{"compound": "InAl4N2P3", "space_group": "R3m", "system": "+3% biaxial strain in the (10-10) plane", "method": "DFT (PBEsol)", "lowest optical-branch frequency at the BZ center (negative for an imaginary mode) [cm-1]": 58.31}
{"compound": "ZnNiSb2", "space_group": "P-3m1", "system": "on the lattice of AuNiSb2", "method": "vdW-DF-C09", "calculated bandgap [eV]": 0.00}